We ran WC on Au2Cs6IBr3 in C2, no. 5 (remark: doubtful) and found that its hole effective mass m_h* harmonically averaged over directions is 1.775 mₑ. When Cu2BaO4 in I4_1/a, no. 88 is calculated with HSE06 hybrid DFT (remark: doubtful), the hole effective mass m_h* harmonically averaged over directions is 2.071 mₑ. When GaBNP in P3m1, no. 156 (-1.2% biaxial strain in the (0001) plane) is calculated with DFT (PBEsol), the hole effective mass m_h* harmonically averaged over directions is 0.393 mₑ, the elastic strain energy is 4.689 meV per atom and the mean in-plane stress (negative in compression) is -5.325 GPa. When RuLiBr4 in I-4, no. 82 is calculated with r2SCAN+rVV10 (remark: doubtful), the hole effective mass m_h* harmonically averaged over directions is 2.917 mₑ. We ran r2SCAN meta-GGA on ordered NaBr0.75I0.25 in Pm-3m, no. 221 and found that its hole effective mass m_h* harmonically averaged over directions is 0.972 mₑ. We ran r2SCAN meta-GGA on SnZnCu2O4 in C2/m, no. 12 (remark: doubtful) and found that its hole effective mass m_h* harmonically averaged over directions is 2.753 mₑ. When MgBe3O4 in Cm is calculated with DFT (PBEsol) (remark: doubtful), the hole effective mass m_h* harmonically averaged over directions is 1.642 mₑ. When LuFrTe2 in P6_3/mmc, no. 194 is calculated with DFT (PBEsol), the hole effective mass m_h* harmonically averaged over directions is 0.356 mₑ, the isotropic shear modulus μ (Hill approximation) is 17.80 GPa, the Hill-averaged Young's modulus is 44.71 GPa, the C11 is 49.10 GPa and the C12 is 18.52 GPa. When Hg2Cd2SSe3 in P3m1, no. 156 is calculated with TASK, the hole effective mass m_h* harmonically averaged over directions is 0.204 mₑ. When PbSi5C6 in C222 is calculated with GFN1-xTB (tight binding), the hole effective mass m_h* harmonically averaged over directions is 0.815 mₑ, the isotropic shear modulus μ (Hill approximation) is 119.8 GPa, the Hill-averaged Young's modulus is 296.6 GPa, the Poisson's ratio ν_H in the Hill approximation is 0.238 and the longitudinal sound speed in the polycrystalline material is 8.491 km s⁻¹. We ran DFT (PBEsol) on ZnMgLi2Sb2 in P-4m2, no. 115 and found that its hole effective mass m_h* harmonically averaged over directions is 0.162 mₑ, its isotropic shear modulus μ (Hill approximation) is 27.08 GPa, its Hill-averaged Young's modulus is 67.02 GPa, its C11 is 81.71 GPa and its C12 is 17.76 GPa. We ran r2SCAN meta-GGA on HfLi2BaSe3S in Cm, no. 8 and found that its hole effective mass m_h* harmonically averaged over directions is 0.847 mₑ, its isotropic shear modulus μ (Hill approximation) is 14.32 GPa, its Hill-averaged Young's modulus is 37.72 GPa, its Poisson's ratio ν_H in the Hill approximation is 0.317 and its longitudinal sound speed in the polycrystalline material is 3.380 km s⁻¹. When KIrSe2 in R3m is calculated with MGGAC, the hole effective mass m_h* harmonically averaged over directions is 1.141 mₑ. We ran SCAN+rVV10 on BiCa2SbO6 in R-3, no. 148 and found that its hole effective mass m_h* harmonically averaged over directions is 1.719 mₑ. We ran GAM on HgCd2BeTe4 in I-42m, no. 121 and found that its hole effective mass m_h* harmonically averaged over directions is 0.132 mₑ, its isotropic shear modulus μ (Hill approximation) is 15.85 GPa, its Hill-averaged Young's modulus is 40.87 GPa, its C11 is 46.53 GPa, its C12 is 24.72 GPa and its C13 is 25.34 GPa. When RbIBr2 in P63/mmc is calculated with DFT-LDA, the hole effective mass m_h* harmonically averaged over directions is 1.572 mₑ, the C11 is 13.83 GPa, the C12 is 10.00 GPa, the C13 is 11.81 GPa and the C33 is 20.03 GPa.